Simulation summary

LDA predicts that W_Hf in HfTiN2 in P4/mmm (12.5% W-doped) has a density of states N(E) averaged over approximately EF ± 0.4 eV of 0.377 states/eV per atom.

GGA-PBEsol gives neutral V_Ni in PdNi in P-6m2 (36 atoms per supercell) an average outward displacement of the defect's nearest neighbors of -0.007 Å and a maximum host-atom displacement Δr_max of 0.073 Å.

PET-MAD-S 1.6 (machine-learned potential) predicts that SnSiGe2 in P-4m2 has an energy of mixing ΔE_mix (reference states: SiGe and SnGe, both in space group F-43m) of 47.97 meV/atom.

GGA-PBEsol predicts that a neutral N interstitial in TaVC2 in P4/mmm (32-atom cell, from the pure elements) has an energy of formation of 3.60 eV.

LDA gives the (001) surface of NiSi in Pmmn (4.7 Å film) a calculated band-gap energy of 0.00 eV. In the lab, bulk NiSi (Pnma) shows a band gap of 0 eV (metallic, no gap).

HSE predicts that a sheet of Hf2Pt2Se3S5 has a valence band maximum below the vacuum level of 6.18 eV.

GGA-PBE gives Pb substituting for Sb (site 2 of 2) in a sheet of Sb4S3Te3 (1 in 8) a calculated width of the largest electronic gap close to EF of 0.711 eV and a calculated energy separation between the highest filled and lowest empty states of 0.000 eV.

PBE0@PBE predicts that a sheet of SnSSe in C2/m (3 layers) has a valence band maximum below the vacuum level of 7.05 eV.

GGA-PBEsol gives the (11-20) surface of Pb2SSe in R-3m (4.3 Å film) a valence band maximum below the vacuum level of 4.85 eV.

LDA predicts that neutral V_N (next to 3 Si) in Ge3Si3N8 in R3 (28-atom supercell, referenced to the pure elements) (remark: doubtful: it includes the strain energy of another functional's geometry) has an energy of formation of 6.13 eV.

GGA-PBE predicts that a (110)-oriented Li2CaSi surface in P4/mmm (thickness t = 7.5 Å) (remark: doubtful) has a density of states N(E) averaged over approximately EF ± 0.2 eV of 0.672 states/eV per atom.

GGA-PBE gives Ge_Si (site 3 of 4) in SnSi4C5 in P3m1 (1 in every 12 substituted) (remark: doubtful: it includes the strain energy of another functional's geometry) a substitution energy of 1.14 eV.

GFN1-xTB (tight binding) gives GeSi3 in P3m1 a calculated width of the largest electronic gap close to EF of 0.268 eV and a calculated energy separation between the highest filled and lowest empty states of 0.268 eV.

GGA-PBE gives a (11-20)-oriented Sn3Ge surface in P3m1 (slab thickness 4.5 Å, H-passivated) a valence band maximum below the vacuum level of 5.31 eV.

r2SCAN+D3(BJ) gives a sheet of BiSbSeTe2 in P2/m (3-layer-thick film) an average nearest-neighbour interatomic distance of 2.998 Å, a vertical distance between the top and bottom atoms of 27.65 Å and an average interlayer spacing of 10.24 Å.

MACE-MPA-0 (machine-learned potential) gives neutral H_i in HfTiO4 in P-421m (24-atom supercell, referenced to the pure elements) an energy of formation of -0.50 eV.

r²SCAN gives neutral Si_i in FeB-type HfSi (Hf-rich limit, 32-atom supercell) an energy of formation of 6.47 eV.

r2SCAN+D3(BJ) predicts that a neutral Ge interstitial in Sn3GeS4Se4 in P-3m1 (36-atom cell) has a maximum host-atom displacement Δr_max of 0.206 Å.

PET-OMAD-S (machine-learned potential) gives the (11-20) surface of AuInSn in P3m1 (5.6 Å film) a surface energy σ of 0.59 J/m².

r2SCAN+D3(BJ) predicts that a sheet of ZrSn2S6 in C2/m (2-layer-thick film) has a conduction band minimum below the vacuum level of 5.65 eV.

GGA-PBE predicts that a (010) film of ZrSi (~10 Å thick) has an a-axis lattice constant of 5.322 Å, a b of 7.018 Å, an average nearest-neighbour interatomic distance of 2.566 Å and a vertical distance between the top and bottom atoms of 7.714 Å.

LDA gives PdSeO3 in P21/m (remark: doubtful: it includes the strain energy of another functional's geometry) a ΔHf of -0.83 eV atom⁻¹.

GGA-PBEsol gives Cd2Zn2S3Te in P3m1 an a-axis lattice constant of 4.036 Å, a unit-cell edge length c of 13.56 Å, a calculated density of 5.029 g/cc, an average nearest-neighbour interatomic distance of 2.438 Å and a smallest interatomic separation of 2.319 Å.

r²SCAN predicts that NaLiO in F-43m (remark: doubtful: the cell and its end members may not have kept one structure) has an energy of mixing ΔE_mix (reference states: Na2O and Li2O, both in space group Fm-3m) of 134.1 meV/atom.